First-principles data

Q: What does r2SCAN+D4 give for elemental antimony [Cmce]?
A: The bulk modulus is 23 GPa.
In the lab, Sb (R-3m) shows a bulk modulus of 38.3 GPa (298 K, isothermal).

Q: What does r2SCAN+rVV10 give for magnesium telluride [Pm-3n]?
A: The bulk modulus is 30 GPa.

Q: What does r2SCAN give for Ti24CrAl7 [P-6m2]?
A: The cell volume per atom is 16.6 Å³ per atom.

Task: estimate the r2SCAN result for LaCdBiO [P4/nmm].
Answer: calculated band gap 0.73 eV